Crystal, Space group, Functional, Remark, Result
LiMn3Cl8, "C2/m, monoclinic", r2SCAN+U+rVV10, -, Mn 3d projected DOS at the Fermi level (states/eV per Mn atom) 0.57; Cl 3p projected DOS at the Fermi level (states/eV per Cl atom) 0.40
HfRh5, "Cmmm, orthorhombic", DFT (r2SCAN), "metallic, and in good metals electrons carry most of the heat", B/G 1.99; compressional wave velocity 5.63 km/s; transverse speed of sound 3.09 km/s; average speed of sound 3.44 km/s; θ_D 419 K; minimum lattice contribution to the thermal conductivity 1.1 W m⁻¹ K⁻¹
ScHfGa6, P4/mmm, DFT (r2SCAN), -, plasma frequency 6.01 eV; RMS Fermi velocity 9.17 ×10⁵ m/s; λ × ρ_0 13.7 ×10⁻¹⁶ Ω m²; lowest plasma frequency ω_p 5.93 eV; maximum Drude plasma frequency 6.16 eV; product of resistivity and electron mean free path along the most favourable axis 13.4 ×10⁻¹⁶ Ω m²
SrPtIn4, "Cmcm, orthorhombic", DFT (r2SCAN), -, per-atom electron population of the occupied Pt(5d) states 9.1; occupied Pt 5d band centre relative to E_F -3.44 eV; per-atom electron population of the occupied In(5s) states 1.2; occupied In 5s band centre relative to E_F -5.43 eV; per-atom electron population of the occupied In(5p) states 2.1; occupied In 5p band centre relative to E_F -2.96 eV